Formula & System & Theory & Remark & Electric quadrupole coupling constant C_Q of the O-17 nucleus [MHz] \\
\hline
a-InGaZnO$_{4}$ & O atom (bonded to 3 In and 1 Zn at 2.11 to 2.35 Å), no defects, quench #1 & r2SCAN with semicore states & such values missed their lab check; a learned potential made the glass & -1.77 \\